DFT results

| compound | symmetry | system | functional | remark | magnetic moment per atom [μB/atom] |
|---|---|---|---|---|---|
| Pb1 S3 V1 | Cmc2₁ | - | PBEsol | - | 0.19 |
| RuCo2NiAl2 | P3m1 | - | r²SCAN | - | 0.42 |
| SmAsO4 | I41/a | - | HSE06 | - | 0.83 |
| Ir2As5O12 | C2/m | - | r²SCAN | - | 0.06 |
| Co2 Fe1 Mn1 Pd8 | P3̄1m | - | HSE06 | - | 1.12 |
| Fe1 Ge1 Rh1 Ti1 | F4̄3m | constrained to the MnFeRhGe lattice | mBEEF | - | 0.25 |
| Ag1 F3 Mn1 | Pm3̄m | constrained to the AgZnF₃ lattice | MGGAC | - | 0.98 |
| Cu1 Mg5 Ni2 O8 | P4/mmm | - | r²SCAN | doubtful | 0.19 |
| AcRuCoO6 | P312 | -2% biaxial strain in the (10-10) plane | PBEsol | - | 0.21 |
| Fe2Ru9Cu | P4/mmm | +1.5% biaxial strain in the (001) plane, other dimensions held | PBEsol | - | 0.10 |
| LaFeSe3 | Pnma | spins alternating (110) planes | PBEsol | - | 0.00 |
| ordered MoTaS₁.₅Te₂.₅ | P3m1 | - | r2SCAN+rVV10 | - | 0.12 |
| Br2 Cl1 Mn1 | Ama2 | - | LDA | - | 0.83 |
| VNi7 | Fm-3m | +3% biaxial strain in the (001) plane | AM05+SOC | - | 0.17 |
| Fe1 Zn6 | Fm3̄m | biaxially strained by +3% in the (111) plane | r²SCAN | - | 0.23 |
| Ta5Fe | Cmmm | spins ferromagnetic | r²SCAN | - | 0.07 |